DFT results

α-quartz silica [P3221], B-on-Si substitution adjacent to a Ge-on-Si substitution (BSi–GeSi), charge 0, spin 1/2, about C1 symmetry, nucleus: O with 1 Ge at 1.77 Å, with the most spin
functional: DD-PBE0 on HSE06 geometries
¹⁷O isotropic hyperfine coupling constant: -48.5 MHz
oxygen-17 anisotropic hyperfine constant b, defined by A∥ = a + 2b: -139 MHz
¹⁷O CQ: -15.1 MHz
Voronoi atomic spin population ρ: 0.975 electrons